First-principles data

When rutile VO2 (P42/mnm) (+1.5% biaxial strain in the (110) plane) is calculated with DFT-HSE06 (remark: doubtful), the computed band gap is 0.21 eV. Experiment gives unstrained VO2 (phase not stated) a band gap of 0.6 eV (approximate value).